Computed values

According to DFT (r2SCAN), rhombohedral BiInSn6Te8 (space group R3m, no. 160) has a formation energy of -0.27 eV/atom. According to r²SCAN+U, CuVO3 (space group Pna21) has a formation energy of -1.71 eV/atom. At the r²SCAN+rVV10 level, CaO3 (space group P-421m) shows a formation energy of -1.53 eV/atom. At the r²SCAN+rVV10 level, tetragonal La2SnSb2Te2Se (space group P4/nmm, no. 129) shows a formation energy of -1.27 eV/atom.